DFT results

C₂₄H₂₀N₂O₁₂ (P1̄)
functional: r2SCAN+rVV10
mean Bader basin volume (C): 8.8 Å³
mean Bader basin volume (H): 4.1 Å³
mean Bader basin volume (O): 17.5 Å³
mean Bader basin volume (N): 13.4 Å³

bismuth copper fluoride BiCuF₆ (R3̄)
functional: r2SCAN+U
energy of formation: -2.07 eV per atom